Calculated properties

Crystal & Symmetry & System & Functional & Result \\
\hline
orthorhombic nickel monosilicide & Pnma & pair of substitutional Al on the Si site and off-centre substitutional N on the Ni site, MnP-type, supercell with 96 lattice sites & r2SCAN meta-GGA & distance between the aluminum and nitrogen atoms in the most energetically favorable arrangement found 1.90 angstrom \\
the first transition state in the aqueous cleavage of the Al-N bond of Al(OH)2(H2O)-NHAl(OH)2(H2O) (a cluster model of AlN) by acetic acid & - & 3 further explicit waters, etchant at 1 mol/L, a path on which the metal first binds the new group; at this point: Al-O forms and H transfer & B3LYP-D4/C-PCM & Al–N distance to the leaving group 1.992 angstrom; imaginary frequency (absolute value) 400 1/cm; forming Al–O bond distance 2.141 angstrom; angle of the bond being formed to the leaving-group bond 179 deg \\
intermediate of the gas-phase ligand exchange Mo((CH3)3CN)2(N(CH3)2)2 + AlH3 → MoH((CH3)3CN)2(N(CH3)2) + AlH2(N(CH3)2) & - & singlet state, old and new bonds both present & ωB97X-D3(BJ) & Al–N distance (bond formed in the reaction) 1.91 angstrom; Al-N MBO (bond formed on reaction) 0.66 \\
intermediate species in Al–N bond rupture via HCl attack on Al(OH)$_2$(H$_2$O)-NH$_2$ (a molecular model of AlN) in aqueous medium & - & 3 further explicit waters, etchant at 1 mol/L, its parts already together, a path on which the metal first binds the new group; at this point: with the bond whole and a new group other than water on the metal & B3LYP-D4/C-PCM & Al–N distance to the leaving group 2.055 angstrom; internuclear separation R(Al–Cl) of the new bond 2.245 angstrom; bond angle between the newly attached and departing groups 89 deg \\